Computed values

compound; system; method; remark; energy of the transition state less that on the clean surface, both relative to the gas [eV]
*RuO4 → *RuO3 + *O on Ru(0001) predosed with hydrogen to 11.8 atoms nm⁻²; slab cell with a surface area of 1.02 nm²; r2SCAN+rVV10//rev-vdW-DF2; "the same calculation in rev-vdW-DF2 missed its lab check on clean surfaces' barriers; the clean surface's value is doubtful"; 1.52
reaction AlH3(N(CH3)3)* → AlH3* + N(CH3)3* on Mo(110) precovered with 10.7 F per nm²; slab cell with a surface area of 1.12 nm²; rev-vdW-DF2; "this method missed its lab check on clean surfaces' barriers; the layer has a lower arrangement that the search missed; the barrier may be too high, as the path starts above the reactants' lowest state; the layer rearranges into a higher form than its reference, and a lower one may exist; the clean surface was searched harder than the layer; only an estimate, as no saddle converged"; 0.68